{"formula": "orthorhombic SnGe3Te4", "sg": "No. 36", "xc": "rev-vdW-DF2", "remark": "doubtful: the cell and its end members may not have kept one structure", "enthalpy of mixing ΔH_mix from the Pnma end members SnTe and GeTe [meV/atom]": 31.73}
{"formula": "Sn3Ge5Te8", "sg": "Cm", "xc": "r2SCAN+rVV10", "remark": "doubtful: it includes the strain energy of another functional's geometry", "enthalpy of mixing ΔH_mix from the Pnma end members SnTe and GeTe [meV/atom]": 19.47}